Q: What does anisotropic Eliashberg theory in r2SCAN give for the scandium oxide Sc₆O₅ (C2/m, monoclinic)?
A: The T_c (anisotropic Eliashberg, r2SCAN) is 9.2 K.

Task: estimate the anisotropic Eliashberg theory in r2SCAN result for Ge₂Mo₂N₅ (P6₃/mmc, hexagonal).
Answer: T_c (anisotropic Eliashberg, r2SCAN) 0.4 K

Task: estimate the anisotropic Eliashberg theory in r2SCAN result for the La-Ni-Al compound La₅Ni₂Al₃ (Cmcm, orthorhombic).
Answer: T_c (anisotropic Eliashberg, r2SCAN) 4.7 K

Q: What does anisotropic Eliashberg theory in r2SCAN give for Cu₅HgSn₂Te₄Se₄ (P2, monoclinic)?
A: The T_c (anisotropic Eliashberg, r2SCAN) is 0.0 K.

Task: estimate the anisotropic Eliashberg theory in r2SCAN result for the zirconium niobium nitride Zr₆NbN₈ (Cm, monoclinic).
Answer: T_c (anisotropic Eliashberg, r2SCAN) 4.4 K

Q: What does anisotropic Eliashberg theory in r2SCAN give for ScTi₄ZnB₄N (Pmmm, orthorhombic)?
A: The T_c (anisotropic Eliashberg, r2SCAN) is 0.0 K.

Q: What does anisotropic Eliashberg theory in r2SCAN give for the cobalt nickel silicide Co₃NiSi₄ (R3, rhombohedral)?
A: The T_c (anisotropic Eliashberg, r2SCAN) is 0.0 K.